Calculated properties

Formula & Symmetry & System & Functional & Result & measured \\
\hline
PbPt5Si & #123 & - & r2SCAN meta-GGA & plasma frequency 2.91 eV; rms Fermi velocity 5.77 ×10⁵ m/s; resistivity times mean free path 35.4 ×10⁻¹⁶ Ω m²; lowest plasma frequency 2.71 eV; highest plasma frequency 3.28 eV; resistivity times mean free path along best axis 28.0 ×10⁻¹⁶ Ω m² & - \\
La6InGa2 & Immm & - & r2SCAN meta-GGA & electrons per atom (filled shells, La 5d) 2.1; band centre from the Fermi level (filled shells, La 5d) -1.15 eV; electrons per atom (filled shells, La 4f) 0.1; band centre from the Fermi level (filled shells, La 4f) -0.76 eV; electrons per atom (filled shells, In 5s) 1.2; band centre from the Fermi level (filled shells, In 5s) -5.24 eV & - \\
Cs2KF4 & I4/mmm & - & r2SCAN meta-GGA & net moment 0.14 μB/atom & - \\
Ba8Rh3RuO16 & I4/mmm & 99Ru Mössbauer spectrum & r2SCAN meta-GGA & isomer shift against Ru metal (Ru) -0.12 mm/s; quadrupole coupling (Ru) -0.42 mm/s; field gradient Vzz (Ru) -5.37 ×10²¹ V/m²; field gradient's asymmetry (Ru) 0.00 & - \\
Dy6Mn23 & Fm-3m & - & r2SCAN meta-GGA & states at the Fermi level per eV per atom of its element (Dy 5d) 0.54; states at the Fermi level per eV per atom of its element (Mn 3d) 0.25 & - \\
Sr2ZnMoO6 & C2/m & - & r2SCAN meta-GGA & energy of formation -2.59 eV/atom & - \\
C12H12Cl4Cu2N6 & #15 & - & r2SCAN+rVV10 & mean electron mass 22.00 m_e & - \\
Am6O12Te & #148 & - & r2SCAN meta-GGA & field gradient Vzz (Te) 3.92 ×10²¹ V/m²; field gradient's asymmetry (Te) 0.00 & - \\
SnP4O12 & Pbcn & - & r2SCAN meta-GGA & energy of formation -2.17 eV/atom & - \\
BN & Fmm2 & - & r2SCAN+rVV10 shifted to the HSE06 gap & refractive index at 589 nm (along a) 2.09; refractive index at 589 nm (along b) 1.69; refractive index at 589 nm (along c) 2.10 & BN (hexagonal graphite-type, P63/mmc): refractive index = 2.08 (at 589 nm, in the basal plane); BN (phase not stated): refractive index = 2.05 (along c, at 540-3540 GHz) \\
AuBr4Cu2 & #111 & - & r2SCAN+rVV10 & volume 25.7 Å³/atom & - \\
CuK3O2 & #92 & - & r2SCAN meta-GGA & mean Bader basin volume (K) 20.3 Å³; mean Bader basin volume (Cu) 21.4 Å³; mean Bader basin volume (O) 19.1 Å³ & - \\